Computed values

Cd2Zn2Se3Te (Pmm2, No. 25) by Stillinger-Weber (force field) → bulk modulus K 60 GPa
CdHgZnSe3 (Cm, No. 8), on the lattice of CdHgZnS3 by HSE06@PBE → computed direct gap Eg,dir 1.323 eV